First-principles data

We ran HSE on a hafnium dopant on an aluminum site adjacent to an yttrium dopant on an aluminum site (HfAl–YAl) in AlN (charge 0, spin 1/2, about C1 symmetry, nucleus: N with 3 Al at 1.87 to 1.89 Å and 1 Hf at 2.10 Å, 2.1 Å from the atom with the most spin) and found that its ¹⁴N principal hyperfine coupling constant (smallest in magnitude) is 9.72 MHz, its principal component of A(¹⁴N) with the second-largest magnitude is 9.82 MHz, its largest-magnitude principal value of the ¹⁴N hyperfine tensor is 14.6 MHz and its core-polarization contribution to the ¹⁴N isotropic hyperfine coupling constant is -1.22 MHz.